Simulation summary

We ran optB86b-vdW on r2SCAN geometries on dissolved Ge in Ta2C in P-3m1 (rich limits set by the pure elements or spontaneous vacancies, ignoring other compounds) (remark: not checked against measurements) and found that its activation energy for interstitial diffusion at equilibrium under Ta-rich conditions, referenced to the most stable site is 5.07 eV and its activation energy for interstitial diffusion at equilibrium under C-rich conditions, referenced to the most stable site is 5.76 eV.
When Os impurity in molybdenum mononitride (MoN) in #62 (element-rich limits at μi = μi(pure element) or where a vacancy formation energy reaches zero, other compounds neglected) is calculated with PBEsol on r2SCAN geometries (remark: not checked against measurements; the perfect host can distort, which makes this less sure; this route is in doubt), the activation energy for interstitial diffusion at equilibrium under Mo-rich conditions, referenced to the most stable site is 8.59 eV and the activation energy for interstitial diffusion at equilibrium under N-rich conditions, referenced to the most stable site is 9.66 eV.
We ran optB86b-vdW on r2SCAN geometries on Pd impurity in tantalum carbide (TaC) in #225 (element-rich limits at μi = μi(pure element) or where a vacancy formation energy reaches zero, other compounds neglected) (remark: not checked against measurements) and found that its activation energy for interstitial diffusion at equilibrium under Ta-rich conditions, referenced to the most stable site is 7.43 eV and its activation energy for interstitial diffusion at equilibrium under C-rich conditions, referenced to the most stable site is 7.44 eV.
We ran r2SCAN on Sn impurity in tantalum disilicide (TaSi2) in #180 (element-rich limits at μi = μi(pure element) or where a vacancy formation energy reaches zero, other compounds neglected) (remark: not checked against measurements) and found that its activation energy for interstitial diffusion at equilibrium under Ta-rich conditions, referenced to the most stable site is 6.96 eV and its activation energy for interstitial diffusion at equilibrium under Si-rich conditions, referenced to the most stable site is 6.28 eV.
We ran RPBE on r2SCAN geometries on Pd impurity in iridium monosilicide (IrSi) in #62 (element-rich limits at μi = μi(pure element) or where a vacancy formation energy reaches zero, other compounds neglected) (remark: not checked against measurements) and found that its activation energy for interstitial diffusion at equilibrium under Ir-rich conditions, referenced to the most stable site is 3.18 eV and its activation energy for interstitial diffusion at equilibrium under Si-rich conditions, referenced to the most stable site is 4.50 eV.